{"formula": "wurtzite OZn", "sg": "P63mc", "case": "hydrogen incorporated on the oxygen sublattice (H_O), charge state +1, free-carrier scattering neglected, defect concentration 1 × 10²⁰ cm⁻³, directionally averaged", "xc": "r2SCAN + T-matrix and Boltzmann transport", "remark": "this method missed its lab check on dopants that give free carriers; rough, as an atom is too loosely held to be harmonic", "κL (300 K, defect mass perturbation only) [W/(m·K)]": 47.7}
{"formula": "zinc-blende SiC (3C, F-43m) with 3.12% Ga substitution on the Si sublattice (1.5×10²¹ dopants/cm³)", "case": "periodic neutral impurities, r2SCAN lattice of the undoped host, spin-orbit coupling neglected", "xc": "r²SCAN", "remark": "not checked against measurements", "cell volume times rms matrix element of the dopant potential between valence states separated by 0.72 Å⁻¹ and lying 0.16 eV from the band edge [eV Å³]": 42}